r²SCAN predicts that monoclinic In<sub>3</sub>Mo<sub>2</sub>O<sub>12</sub>W (C2/m, No. 12) has a mean distance from the In site to its 6 nearest neighbours of 2.154 Å. r²SCAN predicts that monoclinic As<sub>2</sub>Bi<sub>6</sub>In<sub>3</sub>Sb (C2/m, No. 12) has a mean distance from the In site to its 6 nearest neighbours of 3.150 Å. r2SCAN+rVV10 gives monoclinic BiGe<sub>2</sub>In<sub>3</sub>Te<sub>8</sub> (Pm, No. 6) a mean distance from the In site to its 6 nearest neighbours of 3.011 Å. r²SCAN gives monoclinic CoIn (C2/m, No. 12) a mean distance from the In site to its 6 nearest neighbours of 2.697 Å. r²SCAN predicts that monoclinic InN<sub>6</sub>Sc<sub>4</sub>Y (P2/m, No. 10) has a mean distance from the In site to its 6 nearest neighbours of 2.361 Å. r²SCAN gives monoclinic In<sub>4</sub>SSbTe<sub>3</sub> (Cm, No. 8) a mean distance from the In site to its 6 nearest neighbours of 3.007 Å. r²SCAN gives Y6ScInN8 (P2/m) a mean distance from the In site to its 6 nearest neighbours of 2.399 Å. r²SCAN predicts that monoclinic InScSe<sub>4</sub>Tl<sub>2</sub> (P2/m, No. 10) has a mean distance from the In site to its 6 nearest neighbours of 2.783 Å. r²SCAN gives monoclinic AgCa<sub>2</sub>InTe<sub>4</sub> (P2/m, No. 10) a mean distance from the In site to its 6 nearest neighbours of 3.037 Å. GGA-PBEsol gives monoclinic HfInN<sub>4</sub>Zr<sub>2</sub> (P2/m, No. 10) a mean distance from the In site to its 6 nearest neighbours of 2.284 Å. GGA-PBEsol gives monoclinic InLu<sub>5</sub>N<sub>6</sub> (C2/m, No. 12) a mean distance from the In site to its 6 nearest neighbours of 2.397 Å. r²SCAN gives monoclinic In<sub>2</sub>O<sub>7</sub>Si<sub>2</sub> (P2<sub>1</sub>/c, No. 14) a mean distance from the In site to its 6 nearest neighbours of 2.182 Å.